compound & symmetry & case & theory & capacity on filling it with Li [mAh/g] \\
\hline
MgVO3 & P-1 & element: Li & r2SCAN meta-GGA & 106 \\
BiO$_5$SrV & Pbca & element: Li & derived from the filling of voids (a learned potential's choice of filling) & 8 \\
Ni$_4$O$_8$Sr & R$\bar{3}$m & - & r2SCAN+U & 115 \\
NiO$_6$SrTe & P312 & - & r2SCAN+U & 71 \\
calcite-type vanadium borate & - & - & r2SCAN+U & 230 \\
B$_2$CeNiO$_6$ & R$\bar{3}$ & - & r2SCAN+U & 83 \\
O$_{12}$V$_5$ & P2$_1$/c & - & r2SCAN+U & 59 \\